1. KTaO3 (Pm-3m): r2SCAN, of the electrons alone, at long wavelengths linear birefringence 0.000, refractive index 2.215 [measured: refractive index = 2.24 (cubic, single crystal, at 623 nm)]
2. BiIn2S4 (P4/nnc): r2SCAN, of the electrons alone, at long wavelengths linear birefringence 0.005, refractive index 2.492